Calculated properties

With an optimally tuned hybrid, we obtain for monoclinic MgBeSi₂N₄ in #7 a calculated band-gap energy of 7.20 eV. With r²SCAN+rVV10, we obtain for rhombohedral Bi₂TeI in #166 a formation energy from the elements of -0.29 eV per atom. Calculations on trigonal SrGe₃O₆ in #163 with r²SCAN yield a V/N of 12.8 A^3/atom. With HSE, we obtain for PbHgF8 in P-1 a calculated band-gap energy of 1.21 eV. Calculations on monoclinic CaNi₂Sn₂ in #11 with GGA-PBE yield a V/N of 20.2 A^3/atom. Calculations on tetragonal Li₂CoMnS₄ in #82 with r²SCAN yield a largest local moment of 3.33 μ_B, a net magnetization of 0.00 T, an absolute spin polarisation at the Fermi level of 100 % and a min(E_non-FM) − E_FM of -226.8 meV per magnetic atom. Calculations on hexagonal CaSO₄ (calcium sulfate) in #187 with HSE yield a calculated band-gap energy of 4.68 eV. Calculations on orthorhombic CsBaPS₄ in #62 with HSEsol yield a magnetization M of 0.00 μ_B/atom. Calculations on Ta3Nb3Au2 in R32 with r²SCAN (remark: the magnetic order is undecided) yield a largest local moment of 0.15 μ_B, a net magnetization of 0.11 T, an absolute spin polarisation at the Fermi level of 17 % and a min(E_non-FM) − E_FM of 2 meV per magnetic atom. With r²SCAN+U, we obtain for tetragonal Ba₂CoSbO₆ in #139 a ρ_calc of 6.85 g/cm3. Calculations on trigonal SrMn₂N₂ in #164 with r²SCAN yield a largest local moment of 3.45 μ_B, a net magnetization of 0.00 T and a min(E_non-FM) − E_FM of -619 meV per magnetic atom. Calculations on monoclinic NdMnReO₆ in #7 with r²SCAN+U (remark: 4f moments left out) yield a largest local moment of 4.04 μ_B, a net magnetization of 0.00 T and a min(E_non-FM) − E_FM of -24.6 meV per magnetic atom.